Computed values

amorphous In-Ga-Zn oxide (In:Ga:Zn = 1:3:2), Ga atom (bonded to 4 O; 3.51 Å from the defect) at an O vacancy holding two H (charge 0; as two H on metals; the missing O was bonded to 2 In, 1 Ga and 1 Zn; nearest metals In at 1.6 Å, Ga at 1.8 Å, Zn at 2.7 Å, In at 3.3 Å and Ga at 3.8 Å) / DFT (r2SCAN) (remark: not checked against measurements; a learned potential made the glass; the structure isn't a minimum in HSE06; includes a lasting rearrangement of the glass; with the core hole its sign may differ) / initial-state chemical shift of the Ga 1s binding energy from its mean in the defect-free film: 0.43 eV / initial-state contribution to the Ga 1s binding energy shift, referenced to the same atom with no defect present: 0.17 eV
substitutional F on the O site in amorphous In-Zn-O (In:Zn = 1:3), at an O site originally bonded to Zn at 1.93 Å, Zn at 2.02 Å, Zn at 2.03 Å, In at 2.11 Å / HISS (remark: a learned potential made the glass; not checked against measurements; one site in one model) / (-1/+1) level's depth below the conduction band minimum: -0.57 eV
ClO<sub>2</sub> → ClO + O (gas phase) / ωB97M-V//ωB97X-D3(BJ) (remark: not checked against measurements) / ΔE<sub>diss</sub>(0 K): 2.42 eV
β-Si3N4(0001) with 6.0 NH2 and 6.0 NH per nm², then modified (NH2 replaced by Cl: 0.7 per nm²), recoil ejection of Cl from the surface, kick along the outward normal to the Cl atom, which has 1 Cl-Si bond to the surface and lies 0.48 Å below the highest atom, 1.50 nm² cell at 0 K / r²SCAN molecular dynamics (remark: not checked against measurements; the fragment may still share charge with the slab where its flight was stopped; from the kinematics of one elastic head-on hit from behind, so not a sputtering threshold) / minimum He ion energy needed to transfer the threshold recoil energy: 17.2 eV / minimum Ne ion energy needed to transfer the threshold recoil energy: 6.77 eV / minimum Ar ion energy needed to transfer the threshold recoil energy: 6.28 eV / minimum Kr ion energy needed to transfer the threshold recoil energy: 7.49 eV / minimum Xe ion energy needed to transfer the threshold recoil energy: 9.34 eV / minimum electron kinetic energy needed to reach the recoil threshold: 92.7 keV
amorphous In-Ga-Zn oxide (In:Ga:Zn = 1:1:4), O atom (bonded to 1 In and 2 Zn; 2.98 Å from the defect) at interstitial H (charge +1; as a hydroxyl; nearest metals Zn at 2.5 Å, Zn at 2.5 Å, Zn at 2.6 Å, Zn at 2.7 Å and Ga at 3.2 Å) / DFT (r2SCAN) (remark: not checked against measurements; a learned potential made the glass; without the cell's charged background, about 0.2 eV higher per unit of positive charge; with the core hole its sign may differ) / initial-state chemical shift of the O 1s binding energy from its mean in the defect-free film: -0.40 eV / initial-state contribution to the O 1s binding energy shift, referenced to the same atom with no defect present: 0.22 eV
NbN in P-6m2, Co migration by the vacancy mechanism, on N's site, paired with a vacancy of N / RPBE on r²SCAN geometries (remark: the same calculation in r2SCAN missed its lab check; a lower path may be missing) / diffusion activation energy at constant vacancy concentration: 1.71 eV
calcium fluoride in Fm-3m, decohesion between adjacent (111) planes, fluorite-type structure, cut between atomic planes 1.57 Å apart, with F outermost on both sides / DFT (r2SCAN) (remark: on a k-mesh that may miss the band edges) / calculated band gap at a rigid opening of 0.15 Å: 7.98 eV / calculated band gap at a rigid opening of 0.3 Å: 7.91 eV / calculated band gap at a rigid opening of 0.36 Å: 7.88 eV / calculated band gap at a rigid opening of 0.45 Å: 7.83 eV / calculated band gap at a rigid opening of 0.6 Å: 7.74 eV / calculated band gap at a rigid opening of 0.8 Å: 7.62 eV
HF/TiO<sub>2</sub>(110) (rutile, 1.7 molecules nm⁻² adsorbed on the clean surface), 1.15 nm² cell / r²SCAN+rVV10 (remark: a rebuilt layer, which a real surface needn't reach; sensitive to the slab's thickness) / mean Bader charge before modification of surface O bonded to 2 H of the added atoms: -1.04 e / mean net atomic charge (Bader) after modification, surface O with 2 added H neighbours: -1.21 e
dissociation of adsorbed BHBr<sub>2</sub> into adsorbed BBr<sub>2</sub> and H on Mo(110) / harmonic transition-state theory on r²SCAN+rVV10//rev-vdW-DF2 (remark: the same calculation in rev-vdW-DF2 missed its lab check on barriers; only an estimate, as no saddle converged; a reactant or product has no intact minimum; further bonds break past the saddle) / log10(k<sub>f</sub>/s⁻¹) at 200 °C: 8.8 / log10(k<sub>f</sub>/s⁻¹) at 300 °C: 9.6 / log10(k<sub>f</sub>/s⁻¹) at 400 °C: 10.3 / log₁₀ of the surface reaction probability per collision from the gas phase at 300 °C: 0.0
bare (100) face of Si<sub>0.5</sub>Ge<sub>0.5</sub> reconstructed into a p(2×2) pattern of tilted dimers, recoil ejection of Ge from the surface, kick 25° from the outward normal at a random open azimuth to the Ge atom, which has 2 Ge-Ge and 1 Ge-Si bonds to the surface and is outermost, 1.22 nm² cell at 0 K, one trajectory after a recoil of 6.7 eV / r²SCAN molecular dynamics / maximum restoring force on the Ge atom: 3.10 eV/Å / Ge rise at F<sub>max</sub>: 1.00 Å / polar emission angle as the Ge comes clear of the surface: 54 degrees / kinetic energy of Ge parallel to the surface at the moment of escape: 0.32 eV / kinetic energy E<sub>k</sub> of the slab as the germanium atom comes free of the surface: 0.37 eV / displacement of the most displaced slab atom as the germanium atom clears the surface: 0.66 Å
gaseous W(CO)2, name: dicarbonyltungsten / binary-encounter-Bethe (BEB) theory on Hartree-Fock orbitals with an ωB97M-V threshold (remark: not checked against measurements; Hartree-Fock's electronic state may differ from DFT's) / total electron-impact ionization cross section at 50 eV: 10.9 Å² / total electron-impact ionization cross section at 70 eV: 11.6 Å² / total electron-impact ionization cross section at 100 eV: 11.3 Å² / total electron-impact ionization cross section at 200 eV: 9.24 Å² / total electron-impact ionization cross section at 500 eV: 5.57 Å² / total electron-impact ionization cross section at 1000 eV: 3.41 Å²
gas-phase dissociative ionization e⁻ + SiMe(SiH3) → SiMe⁺ + SiH3 + 2 e⁻ / CCSD(T)//ωB97X-D3(BJ) (remark: not checked against measurements) / reaction threshold energy from thermochemistry at 0 K: 9.58 eV